First-principles data

Crystal	Symmetry	Theory	Formation energy from the elements [eV/atom]
O7 Ti2 W1	P2<sub>1</sub>/m, No. 11	r2SCAN+rVV10	-2.91